When the recoil ejection of Ge from the surface of adsorbate-free Si₀.₅Ge₀.₅(100) with p(2×2) dimer buckling (kick 50° from the outward normal at a random open azimuth to the Ge atom, which has 2 Ge-Ge and 1 Ge-Si bonds to the surface and is outermost, 1.22 nm² cell at 0 K, one trajectory after a recoil of 11.74 eV) is calculated with r2SCAN molecular dynamics, the kinetic energy of Ge along the surface normal at t = 14.46 fs is 4.25 eV, the kinetic energy of Ge along the surface normal at t = 30.63 fs is 3.07 eV, the kinetic energy of Ge along the surface normal at t = 50.62 fs is 2.21 eV, the kinetic energy of Ge along the surface normal at t = 71.95 fs is 1.75 eV, the kinetic energy of Ge along the surface normal at t = 96.1 fs is 1.47 eV and the kinetic energy of Ge along the surface normal at t = 122.44 fs is 1.16 eV.